Crystal, Symmetry, Method, Remark, Mean altermagnetic splitting in HSE06 [eV]
Ca1 Cr1 F4, I4/mcm, a test of r²SCAN+U's magnetic order (no splitting calculated), -, 0.000
CrICl, C2/c, a study of an altermagnet's splitting in HSE06 (with r²SCAN+U's k-mesh correction), -, 0.025
Mn3 S2 Se1, Cmcm, a study of an altermagnet's splitting in HSE06 (with r²SCAN's k-mesh correction), from a coarse k-mesh, 0.264
Cs1 Mn1 P1, P4/nmm, a test of r²SCAN+rVV10's magnetic order (no splitting calculated), -, 0.000
Co1 F7 K1 Mn1, P-1, a test of r²SCAN+U's magnetic order (no splitting calculated), -, 0.000
Fe1 Li1 Mn1 O4, Cc, a test of r²SCAN+U's magnetic order (no splitting calculated), -, 0.000
As2 Cu1 Mn2 Na1, Pmmn, a test of r²SCAN's magnetic order (no splitting calculated), -, 0.000
CsNiCl3, P63/mmc, a test of r²SCAN+U's magnetic order (no splitting calculated), -, 0.000
Ca2 Cr1 O6 Ta1, P2_1/c, a study of an altermagnet's splitting in HSE06 (with r²SCAN+U's k-mesh correction), -, 0.013
NaFeMo2O8, C2/c, a test of r²SCAN+U's magnetic order (no splitting calculated), -, 0.000
Cu1 Ni2 O3, C2/c, a test of r²SCAN+U's magnetic order (no splitting calculated), -, 0.000
Fe1 Nb2 S4, Pc, a study of an altermagnet's splitting in HSE06 (with r²SCAN+rVV10's k-mesh correction), from a coarse k-mesh, 0.017